Computed values

tetragonal Cu2STe in P-4m2 by PET-OMat-S (machine-learned potential) -> VRH shear modulus G 13.88 GPa, Young's modulus (Voigt–Reuss–Hill average) 39.08 GPa, C11 82.13 GPa, C12 58.38 GPa, C13 68.54 GPa, C33 90.92 GPa
rhombohedral Ga3InZn2O8 in R-3m by DFT-PBEsol -> VRH shear modulus G 75.14 GPa, Young's modulus (Voigt–Reuss–Hill average) 196.9 GPa, C11 281.7 GPa, C12 120.2 GPa, C13 108.7 GPa
rhombohedral Ba2NF in R-3m by DFT (r2SCAN) -> VRH shear modulus G 25.36 GPa, Young's modulus (Voigt–Reuss–Hill average) 65.58 GPa, C11 94.44 GPa, C12 36.54 GPa, C13 35.82 GPa
monoclinic ThNa2Rb2O4 in C2/m by SevenNet-l3i5 (machine-learned potential) -> VRH shear modulus G 21.91 GPa, Young's modulus (Voigt–Reuss–Hill average) 55.26 GPa, Poisson's ratio (Hill) 0.261, polycrystalline longitudinal sound velocity 3.808 km/s, isotropic aggregate VS 2.165 km/s, θD^el 262.9 K
HgPbSn2S3Se in Pm by SOGGA -> VRH shear modulus G 17.05 GPa, Young's modulus (Voigt–Reuss–Hill average) 44.77 GPa, Poisson's ratio (Hill) 0.313, polycrystalline longitudinal sound velocity 2.959 km/s, isotropic aggregate VS 1.544 km/s, θD^el 178.8 K
tetragonal Ta8Ge3C in P422 by MACE-MPA-0 (machine-learned potential) -> VRH shear modulus G 92.46 GPa, Young's modulus (Voigt–Reuss–Hill average) 243.6 GPa, C11 384.7 GPa, C12 183.8 GPa, C13 171.1 GPa, C33 242.7 GPa
orthorhombic In3Ru6TaZr2 in Cmmm by MACE-MPA-0 (machine-learned potential) -> VRH shear modulus G 87.62 GPa, Young's modulus (Voigt–Reuss–Hill average) 226.2 GPa, maximum zone-centre vibrational frequency of the computational cell 218.0 cm⁻¹, formation energy referenced to the P4/mmm phases of TaRu2In and ZrRu2In -11.27 meV atom⁻¹, Poisson's ratio (Hill) 0.291, polycrystalline longitudinal sound velocity 5.256 km/s
NaMgSb in F-43m by PET-OMat-S (machine-learned potential) -> VRH shear modulus G 17.78 GPa, Young's modulus (Voigt–Reuss–Hill average) 44.81 GPa, C11 56.54 GPa, C12 18.42 GPa, C44 16.97 GPa, Poisson's ratio (Hill) 0.260
HgZnSe2 in I-42d by Stillinger-Weber (force field) -> VRH shear modulus G 22.60 GPa, Young's modulus (Voigt–Reuss–Hill average) 60.07 GPa, C11 81.22 GPa, C12 43.32 GPa, C13 48.24 GPa, C33 84.99 GPa
cubic MgBa2SbO6 in Fm-3m by SevenNet-0 (machine-learned potential) -> VRH shear modulus G 49.72 GPa, Young's modulus (Voigt–Reuss–Hill average) 128.6 GPa, C11 154.6 GPa, C12 78.52 GPa, C44 59.50 GPa, Poisson's ratio (Hill) 0.294
orthorhombic SnRbH in Ama2 by DFT-PBEsol -> VRH shear modulus G 7.85 GPa, Young's modulus (Voigt–Reuss–Hill average) 19.95 GPa, Poisson's ratio (Hill) 0.271, polycrystalline longitudinal sound velocity 2.545 km/s, isotropic aggregate VS 1.427 km/s
trigonal Hg2Cd6Se5Te3 in P3m1 by Stillinger-Weber (force field) -> VRH shear modulus G 22.94 GPa, Young's modulus (Voigt–Reuss–Hill average) 59.37 GPa, C11 79.01 GPa, C12 33.09 GPa, C13 30.57 GPa, C33 85.68 GPa
tetragonal SnRhCa in P4/nmm by MACE-MPA-0 (machine-learned potential) -> VRH shear modulus G 21.87 GPa, Young's modulus (Voigt–Reuss–Hill average) 56.19 GPa, C11 72.59 GPa, C12 24.44 GPa, C13 31.84 GPa, C33 69.65 GPa
rhombohedral Zn3Hg2Se4Te in R3m by Stillinger-Weber (force field) -> VRH shear modulus G 25.19 GPa, Young's modulus (Voigt–Reuss–Hill average) 66.77 GPa, C11 106.5 GPa, C12 49.94 GPa, C13 41.53 GPa, C33 95.97 GPa
ScZn2 in Fd-3m by PET-MAD-S 1.6 (machine-learned potential) -> VRH shear modulus G 48.97 GPa, Young's modulus (Voigt–Reuss–Hill average) 120.8 GPa, relative energy vs. the P6/mmm polymorph 23.43 meV atom⁻¹, Poisson's ratio (Hill) 0.233, polycrystalline longitudinal sound velocity 4.868 km/s, isotropic aggregate VS 2.872 km/s
Ga2Al2BAs5 in R3m by DFT-PBEsol -> VRH shear modulus G 44.20 GPa, Young's modulus (Voigt–Reuss–Hill average) 111.3 GPa, C11 136.6 GPa, C12 47.53 GPa, C13 39.76 GPa, C33 167.8 GPa
cubic Be4SeO7 in F-43m by DFT-PBEsol -> VRH shear modulus G 120.4 GPa, Young's modulus (Voigt–Reuss–Hill average) 298.3 GPa, C11 290.9 GPa, C12 139.9 GPa, C44 164.6 GPa, Poisson's ratio (Hill) 0.239
orthorhombic AlZr5 in Cmmm by EAM (force field) -> VRH shear modulus G 23.87 GPa, Young's modulus (Voigt–Reuss–Hill average) 65.61 GPa, maximum zone-centre vibrational frequency of the computational cell 211.3 cm⁻¹, Poisson's ratio (Hill) 0.374, polycrystalline longitudinal sound velocity 4.488 km/s, isotropic aggregate VS 2.013 km/s
tetragonal Zn6TiMg in P4/mmm by PET-OMat-S (machine-learned potential) -> VRH shear modulus G 32.51 GPa, Young's modulus (Voigt–Reuss–Hill average) 85.23 GPa, C11 125.2 GPa, C12 34.75 GPa, C13 67.81 GPa, C33 85.41 GPa
NbMoGe2 in P3m1 by PET-OMat-S (machine-learned potential) -> VRH shear modulus G 54.90 GPa, Young's modulus (Voigt–Reuss–Hill average) 148.5 GPa, C11 184.6 GPa, C12 146.4 GPa, C13 152.5 GPa, C33 273.7 GPa
In2PbICl5 in P1 by DFT (r2SCAN) -> VRH shear modulus G 4.94 GPa, Young's modulus (Voigt–Reuss–Hill average) 12.90 GPa, maximum zone-centre vibrational frequency of the computational cell 264.3 cm⁻¹, formation energy referenced to the R3 phases of In2PbI6 and In2PbCl6 14.42 meV atom⁻¹, Poisson's ratio (Hill) 0.305, polycrystalline longitudinal sound velocity 2.011 km/s
monoclinic GaInMg4Sb2N8 in Pm by SevenNet-0 (machine-learned potential) -> VRH shear modulus G 56.93 GPa, Young's modulus (Voigt–Reuss–Hill average) 147.9 GPa, maximum zone-centre vibrational frequency of the computational cell 675.4 cm⁻¹, Poisson's ratio (Hill) 0.299, polycrystalline longitudinal sound velocity 6.457 km/s, isotropic aggregate VS 3.457 km/s
InAl3SbAs3 in P3m1 by PET-OMAD-S (machine-learned potential) -> VRH shear modulus G 29.38 GPa, Young's modulus (Voigt–Reuss–Hill average) 75.58 GPa, C11 99.44 GPa, C12 43.68 GPa, C13 30.69 GPa, C33 121.6 GPa
cubic Cu4PtAl in F-43m by PET-OMAD-S (machine-learned potential) -> VRH shear modulus G 41.95 GPa, Young's modulus (Voigt–Reuss–Hill average) 116.2 GPa, C11 217.1 GPa, C12 145.6 GPa, C44 46.70 GPa, Poisson's ratio (Hill) 0.386